First-principles data

With GGA-PBEsol, we obtain for interstitial H at the coincidence interface of Al-terminated θ-CuAl2(001) with Ti(0001) (one solute atom per 1.08 nm², matched at 3:15 surface cells, rotated by 15°, Ti strained by 0.1% and -3.6%) (remark: not checked against measurements; an idealized interface, with no sites tried inside the Ti; the partner has distorted; the interface was relaxed in a higher electronic state) an E_seg at the most stable site, relative to a bulk CuAl2 interstitial site (negative = bound) of -1.19 eV.
Calculations on interstitial B at the metastable form of the Σ5 (310)[001] symmetric tilt grain boundary in θ-CuAl2 (one solute atom per 0.91 nm²) with RPBE (remark: not checked against measurements) yield an E_seg at the most stable site, relative to a bulk CuAl2 interstitial site (negative = bound) of -0.56 eV.